Calculations on Na2KH2F (Amm2) with vdW-DF-cx yield an orientationally averaged effective hole mass (harmonic average) of 1.780 m_0 and a ΔH_mix relative to K3H2F (I4/mmm) and Na3H2F (I4/mmm) of 35.26 meV atom⁻¹.

Calculations on GaIn2Ag3O6 (C2/m) with TASK yield a conduction-band effective mass of 0.35 m_0.

Calculations on Al3Ni2Nb (P4/mmm) with LDA yield a volume of 13.0 Å^3/atom.

With vdW-DF3-opt1, we obtain for LaTeF (P6_3/mmc) (remark: doubtful: it includes the strain energy of another functional's geometry) a formation energy of -2.87 eV/atom.